{"compound": "aqueous [Sc(C6H4O2)(H2O)4]⁺", "system": "octahedral, singlet, ligand bound by 2 phenolic O; ligand, in any protonation state: catecholate", "method": "ωB97M-V/SMD//B3LYP-D4 with no outer waters", "lowest Wiberg bond order from Sc to the ligand's phenolic O": 0.61, "highest Wiberg bond order from Sc to the ligand's phenolic O": 0.64, "lowest Sc–OH2 Wiberg bond index": 0.31, "largest Sc–water Wiberg bond order": 0.34}